Simulation summary

r2SCAN+rVV10 run on orthorhombic antipolar ZrO₂ (space group No. 61, Pbca) containing lanthanum on 9.38% and vanadium on 9.38% of its cation sites, σ = 0, single SQS configuration, Zr₂₆La₃V₃O₆₄ finished: effective coordination number of La = 6.9, mean bond length of La = 2.393 Å, effective coordination number of Zr = 6.6, mean bond length of Zr = 2.147 Å, effective coordination number of V = 4.2, mean bond length of V = 1.817 Å